| compound | space group | case | theory | E_form at the VBM (q = +2) [eV] | E_form at the VBM (q = 0) [eV] |
|---|---|---|---|---|---|
| MgHg2S3 | No. 44 | magnesium on the mercury site (MgHg), in the growth that favours it most | r2SCAN+rVV10 with HSE06 band edges | 0.81 | 0.01 |